Formula, System, Method, Remark, Result
gas-phase reaction WF3 → WF2 + F, -, rev-vdW-DF2//PBE0-D3(BJ), spin-orbit coupling is treated only roughly; a ground state's spin is unsure, molar reaction enthalpy at 298 K 554.5 kJ/mol
the gas-phase reaction B(iBu)3 → BH(iBu)2 + Me2C=CH2, -, ωB97M(2)//PBE0-D3(BJ), not checked against measurements, enthalpy change of the reaction at 298 K 115.7 kJ/mol
gas-phase reaction TaCl4(NEt2) → TaCl4(NHEt) + C2H4, -, r2SCAN-D4//PBE0-D3(BJ), not checked against measurements, enthalpy change of the reaction at 298 K 85.5 kJ/mol
gas-phase reaction Co(iPr-dad)2 → Co(iPr-dad) + iPr-dad, "iPr-dad: 1,4-diisopropyl-1,4-diazabutadiene", r2SCAN-D4//PBE0-D3(BJ), not checked against measurements; a ground state's spin is unsure, molar reaction enthalpy at 298 K 335.3 kJ/mol